DFT results

Calculations on gaseous PCl2(NEtMe) with PBE0-D3(BJ) yield a shortest P-Cl bond length (center to ligand) of 2.073 Å, a longest phosphorus-chlorine distance from centre to ligand of 2.100 Å, a P-N bond length (central atom to ligand) of 1.653 Å, a central P atomic charge from intrinsic atomic orbitals of 0.79 e and a Bader charge of the central P atom of 1.80 e.

With ωB97X-D3(BJ), we obtain for gaseous PCl2(SH)⁻ (doublet, anion of: dichloro(sulfanyl)phosphine) a center-to-ligand d_min(P–Cl) of 2.286 Å, a longest centre–ligand distance r_max(P–Cl) of 2.487 Å, a distance between P and S of 2.106 Å, a Cl–P–Cl interatomic angle of 177 degrees, a smallest Cl–P–S bond angle of 87 degrees and a θ_max(Cl–P–S) of 90 degrees.

Calculations on gaseous PCl5 (name: phosphorus pentachloride) with ωB97X-D3(BJ) yield a center-to-ligand d_min(P–Cl) of 2.014 Å, a longest centre–ligand distance r_max(P–Cl) of 2.117 Å, a θ_min(Cl–P–Cl) of 90 degrees and a maximum bond angle θ(Cl-P-Cl) of 180 degrees.

With ωB97X-D3(BJ), we obtain for gaseous PCl2(NHtBu)⁻ (doublet, in loosely held pieces, anion of: (tert-butylamino)dichlorophosphine) a shortest d(P–Cl) of 2.160 Å and a distance between P and N of 1.627 Å.